First-principles data

At the HSE06 level, ZnGaAlO4 (Imma) shows an a-axis lattice thermal conductivity at 300 K (BTE, HSE06) of 23.67 W/m-K, a BTE-calculated LTC along the b axis at 300 K using HSE06 of 24.40 W/m-K, a c-axis lattice thermal conductivity at 300 K from the Boltzmann transport equation with HSE06 of 23.00 W/m-K, a κ-weighted median phonon MFP (HSE06, BTE, 300 K) of 129.5 nm, an isotopically pure mean κL at 300 K (HSE06, BTE) of 24.15 W/m-K and a fractional four-phonon scattering rate Γ4/Γ_tot of heat-carrying phonons at 300 K from the HSE06 Boltzmann transport equation (BTE) of 2.6 %.

According to r²SCAN, K6CaCl8 (Fm-3m, #225) has a calculated band gap of 6.0 eV.

At the r²SCAN level, the (110) face of Cu2HgSiTe4 (I-4, #82) (remark: may be polar) shows a γ_surf of 0.4 J/m2.

At the r²SCAN level, Ge3SiO8 (P32) shows a largest eigenvalue of κ_lat (r2SCAN, phonon BTE, T = 300 K) of 7.67 W/m-K.

According to r²SCAN+rVV10, Cs3Rb6Tl3Re12Te29Se (R3) has a lattice thermal conductivity along the a axis at 300 K from the Boltzmann transport equation with r2SCAN of 0.19 W/m-K, a b-axis κl at T = 300 K obtained by solving the BTE with the r²SCAN functional of 0.19 W/m-K, a lattice thermal conductivity along the c axis at 300 K (BTE, r2SCAN) of 0.19 W/m-K, a κ-weighted median phonon MFP (r2SCAN, BTE, 300 K) of 26.4 nm, a r2SCAN-BTE orientationally averaged lattice thermal conductivity at 300 K in the isotopically pure limit of 0.19 W/m-K and a 4ph scattering rate Γ_4ph normalised by the total rate for heat-carrying modes at 300 K (BTE with r2SCAN force constants) of 18.0 %.

At the r²SCAN+rVV10 level, K3W2O7 (I4/mmm, #139) shows a ΔEf of -2.4 eV per atom.

At the r²SCAN+rVV10 level, CaGd2ThAs4 (P2/m) (remark: the magnetic order is undecided) shows a net spin moment of 1.7 μB/atom.

According to r²SCAN, the (0001) face of NaCaLa6Al12Th8Si12O20 (R-3m, #166) has a γ_surf of 0.5 J/m2.

According to r²SCAN, Ti2GaN MAX phase has a volume of 13 Å^3/atom.

According to r²SCAN+rVV10, AlTi14NbN16Br15Cl (P4mm, #99) has a net spin moment of 0.0 μB/atom.

According to r²SCAN+rVV10, Ag3PS4 (Cm, #8) has a bulk modulus K of 49 GPa.

According to r²SCAN, Sr4Zn4Sn18Ge (I-43m, #217) has a volume of 30 Å^3/atom.